First-principles data

1. zirconium diantimonide (space group P4/nmm): DFT-PBEsol net magnetization 0.00 μB/atom
2. KAuZn₂ (space group R3̄m): DFT-PBEsol resistivity of a square wire of width 8 nm at room temperature 19.2 μΩ cm
3. triiron silicide (space group Pm3̄m), pair: Fe Si: a learned potential, in random cells that it relaxed and DFT didn't ordering energy from a machine-learning potential, with cells relaxed by the potential rather than by DFT 127 meV per atom
4. SrMg₆Si₄ (space group R3̄c): DFT-r2SCAN calculated density 2.43 g cm⁻³, energy relative to competing phases 242 meV per atom, E_coh 2.84 eV/atom, total density of states (TDOS) at EF 0.36 per eV per atom